Calculated properties

At the HSEsol level, the (010) surface of Fe₂Nb₂O₇ [C2/m, monoclinic] (12.1 Å film) shows a maximum spin magnetic moment on a single atom of 3.608 Bohr magnetons.

According to rev-vdW-DF2, Cu₂RuBr₆ [R-3, rhombohedral] has a maximum spin magnetic moment on a single atom of 0.742 Bohr magnetons.

At the LDA level, Ba3NbFe2O9 [P-3m1] shows a maximum spin magnetic moment on a single atom of 2.925 Bohr magnetons.

According to PBEsol, Li₂MnBr₅ [Cm, monoclinic] has a maximum spin magnetic moment on a single atom of 3.605 Bohr magnetons.

According to OFR2, potassium manganese chloride (KMnCl₃) [I4/mcm, tetragonal] has a maximum spin magnetic moment on a single atom of 4.365 Bohr magnetons. When KMnCl3 (orthorhombic, Pnma) is measured, the ordered moment is 3.78 μB (for Mn, 1.4 K).

At the EV93 level, the (100) surface of CaVAs₂O₈ [C2/m, monoclinic] (12.0 Å film) shows a maximum spin magnetic moment on a single atom of 0.172 Bohr magnetons.

According to optB86b-vdW, a Bi dopant on a Te site (Bi_Te) in Sr₂OTe [P4/nmm, tetragonal] (1 in 8) (remark: doubtful: differences from other cells or methods may come from unequal k-meshes, smearings or other settings) has a maximum spin magnetic moment on a single atom of 0.412 Bohr magnetons.

According to BLYP, a neutral vacancy on the Zn sublattice (V_Zn) (site 4 of 6) in Zn₃SSe₂ [P3m1, trigonal] (36-atom cell) has a maximum spin magnetic moment on a single atom of 0.000 Bohr magnetons.

At the r2SCAN+rVV10 level, H₂MnOCl₂ [Pnma, orthorhombic] shows a maximum spin magnetic moment on a single atom of 4.328 Bohr magnetons.

At the TASK level, H₄FeO₂Br₂ [C2/m, monoclinic] shows a maximum spin magnetic moment on a single atom of 3.713 Bohr magnetons.

At the r2SCAN+rVV10 level, Sr2CoZnO2Se2 [Cm] shows a maximum spin magnetic moment on a single atom of 2.266 Bohr magnetons.

At the r2SCAN level, Sr₃EuMg₄Bi₈ [Amm2, orthorhombic] shows a maximum spin magnetic moment on a single atom of 6.951 Bohr magnetons and an energy of mixing ΔE_mix (reference states: EuMgBi₂ and SrMgBi₂, both in space group I4/mmm) of 0.374 meV/atom.

At the HSE06 level, W₂Fe₃P [P6₃/mmc, hexagonal] shows a maximum spin magnetic moment on a single atom of 2.762 Bohr magnetons.

At the r2SCAN level, Gd3Cu3Sb4 [I-43d] shows a maximum spin magnetic moment on a single atom of 7.063 Bohr magnetons.

At the r2SCAN level, a Sb dopant on a Be site (Sb_Be) in orthorhombic beryllium silicon nitride (1 in 8) (remark: doubtful: differences from other cells or methods may come from unequal k-meshes, smearings or other settings) shows a maximum spin magnetic moment on a single atom of 0.171 Bohr magnetons.

At the r2SCAN level, the (001) surface of YTiF6 [Fm-3m] (4.1 Å film) shows a maximum spin magnetic moment on a single atom of 0.736 Bohr magnetons.